DFT results

crystal; space group; theory; remark; energy of mixing ΔE_mix (reference states: SnSi5C2 and SnGe5C2, both in space group Pmm2) [meV per atom]
SnSiGe4C2; Pm; r2SCAN; doubtful: the cell and its end members may not have kept one structure; -0.399